Calculated properties

According to PBEsol on HSE06 geometries, Mg on Si's site next to Ti on Si's site in beta-Si3N4 [P63/m] (charge -1, spin 1/2, about C1 symmetry, nucleus: Si with 4 N at 1.73 to 1.74 Å, 3.33 Å from the atom with the most spin) (remark: the isotropic part lacks core polarization) has an isotropic HFCC of ²⁹Si of 3.80 MHz and a ²⁹Si anisotropic HFCC A_aniso (A∥ = A_iso + 2A_aniso) of -0.47 MHz.
At the r2SCAN on PBEsol geometries level, W randomly substituted for Ni in nickel disilicide [Fm-3m] (5.8 defects per 100 lattice sites, i.e. 17% of the Ni sublattice) shows an electronic density of states at the Fermi energy, N(EF) of 0.21 states/(eV atom).
At the r2SCAN level, H_O (one H on an O site) in amorphous In-Hf-Zn oxide with In:Hf:Zn = 3:1:2 (remark: a learned potential made the glass; not checked against measurements; leaves out levels buried in the valence band; some of its traps are shallow in r2SCAN, and may ionise in a larger cell) shows a std. dev. over sites of the occupied defect KS level, charge -1 of 0.35 eV.
According to DD-PBE0 on HSE06 geometries, a N substitutional on O paired with a Ga substitutional on Zr in monoclinic zirconium dioxide (charge -1, spin 1/2, on the O site with 3 Zr at a mean 2.09 Å, about C1 symmetry, nucleus: Zr with 6 O at 2.05 to 2.30 Å and 1 N at 2.21 Å, 2.21 Å from the atom with the most spin) (remark: this charge is never the stable one; the isotropic part lacks core polarization) has an axial hyperfine parameter b of ⁹¹Zr (defined by A∥ = a + 2b) of 0.56 MHz.
At the r2SCAN+rVV10 level, the etch step (*GeH)(*Si)2Si(OH) + H2O(g) + H2O(g) → (*Si)2Si(OH)2 + *GeH2 + H2O(g) (H2O breaking the Si-Ge dimer bond, with a second H2O as the proton's relay) on (100) surface of Si0.5Ge0.5 in the 2×1 reconstruction with one H at each end of every dimer (attack on the 2.47 Å bond of Si, initial distances to O, Si, Si and Ge of 1.66, 2.35, 2.36 and 2.47 Å respectively, 1.22 nm² slab cell) (remark: one random arrangement of the alloy) shows a product Si-O bond length (new bond) of 1.65 Å and a product Ge-H bond length (new bond) of 1.53 Å.
At the HSE06 level, an added As atom (bonded to 3 O at 1.75 to 1.83 Å; 4.7 Å into the amorphous SiO2 from the interface at the Si face (0001) of 4H-SiC) at a Si dangling bond (backed by three O) with As in place of the Si (charge 0; 4.7 Å into the amorphous SiO2 from the interface at the Si face (0001) of 4H-SiC) in a stack of SiO2 on the polar planes of SiC (4H polytype) (remark: one small model of the interface) shows a ground-state intrinsic atomic orbital (IAO) charge on the arsenic atom of 1.33 e.
At the harmonic transition-state theory on RPBE//rev-vdW-DF2 level, the reaction MoO2Br2* → MoOBr2* + O* on Mo(110) precovered with 10.7 Si per nm² (1.12 nm² cell) (remark: an adsorbed state may be short-lived; may be too fast, as any rise to the separated fragments isn't counted) shows a log10 of the forward rate coefficient in s⁻¹ at 200 °C of 2.3, a log10 of the forward rate coefficient in s⁻¹ at 300 °C of 4.2 and a log10 of the forward rate coefficient in s⁻¹ at 400 °C of 5.4.
At the rev-vdW-DF2//r2SCAN+rVV10 level, the reaction H(g) + NH2* → NH* + H2(g) (abstraction by a radical) at a surface Si atom on otherwise H-covered 2×1 surface of 3C-SiC(001) (H on an adjacent Si, 1.52 nm² surface cell) (remark: not checked against measurements; an electron probably moves on adsorption; the surface has already gained unpaired spins) shows a reactant adsorption energy (negative if bound) of -0.87 eV.
At the binary-encounter-Bethe (BEB) theory on G0W0 levels//ωB97X-D3(BJ) level, gaseous Ti(MeCp)Cl3 (name: trichloro(methylcyclopentadienyl)titanium) (remark: not checked against measurements) shows a total ionisation cross section σ_ion for 10 eV electrons of 0.0916 Å², a total ionisation cross section σ_ion for 12 eV electrons of 0.931 Å², a total ionisation cross section σ_ion for 15 eV electrons of 4.43 Å², a total ionisation cross section σ_ion for 20 eV electrons of 10.9 Å², a total ionisation cross section σ_ion for 30 eV electrons of 19.8 Å² and a total ionisation cross section σ_ion for 50 eV electrons of 26.8 Å².
At the r2SCAN+rVV10 level, the reaction Hf-O + CH3OH → Hf-OCH3 + H-O of one molecule with one Hf-O bond in amorphous HfSiO4 (at one 2.02 Å bond picked as typical, with the attacked Hf bonded to 6 O, and the leaving O to 3 Hf at angles of 113° and 147° to the bond, at the transition state) (remark: a learned potential made the glass; other bonds change too; the attacked bond doesn't fully break) shows a Bader effective charge of the Hf being attacked of 2.66 e, an AIM charge on the departing oxygen atom of -1.35 e, a QTAIM charge of the molecule's O atom of -1.22 e and a Bader charge on the transferred H atom of 0.62 e.
At the optB88-vdW//rev-vdW-DF2 level, the reaction Mo(N(CH3)2)3(NH)* → Mo(N(CH3)2)2(NH)* + N(CH3)2* on Mo/N-terminated β-Mo2N(001) (remark: the same calculation in rev-vdW-DF2 missed its lab check) shows an activation energy from the adsorbed reactant of 0.85 eV.
At the r2SCAN level, an O atom (bonded to 1 In and 2 Ga; 3.04 Å from the defect) at interstitial H (charge -1; as a hydroxyl; nearest metals Ga at 2.4 Å, In at 2.5 Å, In at 2.6 Å, Ga at 3.1 Å and In at 3.2 Å) in a-InGaO (In:Ga = 1:1) (remark: not checked against measurements; a learned potential made the glass; metals trap two of the electrons, and in HSE06 such forms are almost never as stable as charge +1; includes a lasting rearrangement of the glass; without the cell's charged background, about 0.2 eV higher per unit of positive charge; with the core hole its sign may differ) shows an O 1s binding energy shift in the initial-state approximation, relative to the O mean in the pristine film of -0.56 eV and an O 1s binding energy shift in the initial-state approximation, relative to the same atom without the defect of -0.52 eV.
According to PBEsol, a single Mo adatom on Cu(111) with Co in a quarter of its top layer (remark: functionals disagree on its spin; the added element's arrangement is assumed) has a place-exchange energy with a surface atom of -1.197 eV.
According to r2SCAN ΔSCF, an O atom (of a hydroxyl; neighbours Zn at 2.06 Å (which has 4 O), Zn at 2.15 Å (4 O), In at 2.25 Å (6 O); H at 0.973 Å; 0.97 Å from the defect) at interstitial H (charge +1; as a hydroxyl; nearest metals Zn at 2.4 Å, Zn at 2.5 Å, In at 2.6 Å, Ga at 2.6 Å and Ga at 2.8 Å) in amorphous In-Ga-Zn oxide (In:Ga:Zn = 4:1:1) (remark: a learned potential made the glass; without the cell's charged background, about 0.2 eV higher per unit of positive charge) has an O 1s chemical shift in binding energy, referenced to the average of all O sites in the defect-free film of 1.98 eV.
At the DD-PBE0 on HSE06 geometries level, a W substitutional on Ti in rutile (titanium dioxide) (charge 0, spin 1, about Cs symmetry, nucleus: W with 6 O at 1.87 to 1.99 Å, part of the defect, 3.61 Å from the atom with the most spin) (remark: transition-metal guests' couplings missed their lab check; much of the isotropic part may be the PAW potential's error; the PAW potential made test molecules' isotropic parts too large; the orbital term is left out, and may be large; the isotropic part lacks core polarization) shows an A_iso(¹⁸³W) of -40.0 MHz.
According to HSE06, an Ir substitutional on Ge in rutile germania [P42/mnm] (total magnetic moment 2 μB for q = +1 and 1 μB for q = 0) has a charge-state transition level (+/0) referenced to the VBM of 1.45 eV and a charge-state transition level (+/0) under the CBM of 2.33 eV.
At the RPBE on r2SCAN+rVV10 geometries level, a shorted capacitor of polar (Pca21) ZrO2 (001) between Mo(110) electrodes (8 cation planes thick, bcc Mo strained to fit the film, abrupt single-domain model, polarization counted from cubic fluorite, with 1 O removed for each outermost cation at its top interface, polarized away from the top interface) (remark: the same calculation in HSE06 missed its lab check) shows an electron barrier height for polarization directed away from the interface of 1.05 eV, an electron SBH at the interface on the head side of the polarization vector of 1.24 eV, a hole Schottky barrier height with polarization pointing away from the interface of 2.91 eV and a φBp at the interface where P points from the film into the electrode of 2.72 eV.
At the HISS level, a F interstitial paired with a F interstitial in IGZO [P2/m] (ordered cation arrangement, net magnetization 1 μB (q = -1), 0 μB (q = -2), local-minimum rather than ground-state structure for q = -2) (remark: one charge is never the lowest (negative U)) shows a total mass-weighted distortion ΔQ (-1/-2) of 3.13 amu^½ Å and a largest atomic displacement between the -1 and -2 charge states of 0.24 Å.
According to ωB97M-V//ωB97X-D3(BJ), the gas-phase protolysis Ta(CH3O)2(CH3)Cl2 + CH3OH → Ta(CH3O)3Cl2 + CH4 (remark: this method missed its lab check on transition metals' reaction enthalpies) has an enthalpy change of the reaction at 298 K of -153.5 kJ mol⁻¹, a ΔG_rxn (100 °C, 1 bar) of -141.0 kJ mol⁻¹, a ΔG_rxn (200 °C, 1 bar) of -137.0 kJ mol⁻¹, a ΔG_rxn (300 °C, 1 bar) of -132.9 kJ mol⁻¹ and a ΔG_rxn (400 °C, 1 bar) of -128.6 kJ mol⁻¹.
According to PBE0-D3(BJ)//ωB97X-D3(BJ), the gas-phase dissociative ionization e⁻ + CoEt(CO)4 → CoEt(CO)3 + CO⁺ + 2 e⁻ (remark: not checked against measurements) has a thermodynamic threshold energy at 0 K of 15.00 eV.
At the transition-state theory on PBEsol level, an isolated Al adatom at a close-packed step edge of Rh(100) (remark: the same calculation in r2SCAN+rVV10 missed its lab check on barriers) shows a hopping rate per path along the step edge, at its foot, at 25 °C of 42 s⁻¹, a hopping rate per path along the step edge, at its foot, at 100 °C of 7500 s⁻¹, a hopping rate per path along the step edge, at its foot, at 250 °C of 2.8e+06 s⁻¹ and a hopping rate per path along the step edge, at its foot, at 400 °C of 7.4e+07 s⁻¹.
According to HSE06 on r2SCAN geometries, an excess Ag atom in non-crystalline Si2N2O (mean over the most stable site of each cell) (remark: not checked against measurements; a learned potential made the glass; the guest binds to a flaw of the glass in some cells; a charge between them is left out, as it didn't stay on the guest) has a charge-state transition level (+/−) referenced to the VBM of 2.79 eV.
At the r2SCAN+rVV10//rev-vdW-DF2 level, the reaction Ir(C2H4)2(Cp)* → Ir(C2H4)2* + (Cp)* on Ir(111) precovered with 5.6 NH per nm² (in-plane cell area 1.61 nm²) (remark: the same calculation in rev-vdW-DF2 missed its lab check on clean surfaces' barriers; counts from the reactant's rearranged layer; the search may have missed a lower arrangement of the layer; a lower path, on which other bonds change too, may exist; the saddle is mainly another motion than the bond's breaking) shows a transition-state energy relative to the gas-phase reactant of 0.70 eV.
According to harmonic transition-state theory on r2SCAN+rVV10//rev-vdW-DF2, the surface reaction SiI2OH* → SiI2* + OH* on tetragonal MoSi2(110) (Mo/Si termination) (remark: the same calculation in rev-vdW-DF2 missed its lab check on barriers) has a log10 of the forward rate coefficient in s⁻¹ at 200 °C of 0.6, a log10 of the forward rate coefficient in s⁻¹ at 300 °C of 2.6, a log10 of the forward rate coefficient in s⁻¹ at 400 °C of 3.9 and a log10 of the reverse rate constant in s⁻¹ at 300 °C, per site at unit coverages of 8.9.
According to LAK on r2SCAN geometries, an H atom (neighbours Ga at 1.70 Å (which has 3 O), Zn at 1.74 Å (2 O); nearest O at 2.56 and 2.90 Å) at an O vacancy holding one H (charge 0; as H on metal; the missing O was bonded to 2 Ga and 1 Zn; nearest metals Zn at 1.6 Å, Ga at 1.9 Å, Ga at 2.1 Å, Zn at 3.1 Å and Zn at 3.5 Å) in amorphous Ga-Zn oxide (Ga:Zn = 1:2) (remark: a learned potential made the glass; this form is never the stable one in HSE06) has a s-projected atomic spin population (PAW sphere) of 0.026 electrons.
According to binary-encounter-Bethe (BEB) theory on Hartree-Fock orbitals with an ωB97M-V threshold, gaseous Te(NEtMe)2 (name: bis(ethylmethylamido)tellurium) (remark: this method missed its lab check) has a peak electron-impact total ionization cross section (TICS) of 25.4 Å².
According to r2SCAN, an O atom (bonded to 1 Ga and 2 Zn; 3.02 Å from the defect) at interstitial H (charge +1; as a hydroxyl; nearest metals Zn at 2.4 Å, Zn at 2.4 Å, Zn at 2.6 Å, Ga at 2.7 Å and Zn at 2.7 Å) in a-GaZnO (Ga:Zn = 1:1) (remark: such values missed their lab check; a learned potential made the glass; includes a lasting rearrangement of the glass) has a ¹⁷O quadrupolar coupling constant C_Q of 4.93 MHz and a η (EFG) of 0.26.
According to DD-PBE0 on HSE06 geometries, a Si substitutional on In paired with an O substitutional on P in zinc-blende indium phosphide [F-43m] (charge +1, spin 1/2, about Cs symmetry, nucleus: Si with 1 O at 1.62 Å and 3 P at 2.30 to 2.37 Å, part of the defect, 4.22 Å from the atom with the most spin) (remark: this charge is never the stable one; the isotropic part lacks core polarization) has an isotropic HFCC of ²⁹Si of -16.2 MHz and a ²⁹Si anisotropic HFCC A_aniso (A∥ = A_iso + 2A_aniso) of -2.18 MHz.
According to LC-ωPBE-D3(BJ)/SMD//B3LYP-D4, the oxidation of the Ge–H bond in the SiGe cluster model Ge(GeH3)(SiH3)2–H by H2O2 in aqueous solution (one-step oxidation, [etchant] = 1 M, 3 extra explicit H2O) (remark: this method missed its lab check) has a G_rel of the reactant complex (RC) at 25 °C, with the infinitely separated reactants set to zero of 26.6 kJ mol⁻¹, a Gibbs energy of the transition state relative to the separated reactants (Ge-O forms, H-O forms, Ge-H breaks, O-O breaks and H transfer, 25 °C) of 181.6 kJ mol⁻¹ and a Gibbs free energy of the product complex relative to the separated reactants at 25 °C of -328.0 kJ mol⁻¹.
At the rev-vdW-DF2 level, COOH on θ-CuAl2(101), Al/Cu termination shows a Bader charge on the adsorbate (net) of -0.71 e, a work function change upon adsorption at one adsorbate per 1.41 nm² of 0.01 eV and a highest harmonic vibrational frequency of the adsorbate of 3545 cm^-1.
According to HSE06 on r2SCAN geometries, a Zn atom (bonded to 5 O; 3.68 Å from the defect) at an O vacancy holding two H (charge +2; as one H on metal and a hydroxyl; the missing O was bonded to 1 In, 1 Ga and 2 Zn; nearest metals Ga at 1.9 Å, Zn at 2.0 Å, In at 2.6 Å, Ga at 3.3 Å and Zn at 3.5 Å) in amorphous InGaZnO_x (In/Ga/Zn molar ratio 1/1/4) (remark: such values missed their lab check; a learned potential made the glass; the structure isn't a minimum in HSE06) has a C_Q (e²qQ/h) of ⁶⁷Zn of 15.0 MHz.
At the r2SCAN with HSE06 band edges level, a Ta interstitial in ordered In0.25Al0.75P [P-43m] (ordered alloy) (remark: a lower state may be missing; spin-orbit coupling matters here, and is left out; less sure for a partly filled d or f shell; a charge may not be stable; the host's gap may be too narrow) shows a charge-state transition level (0/−) referenced to the VBM of 2.30 eV and a charge-state transition level (0/−) under the CBM of 0.10 eV.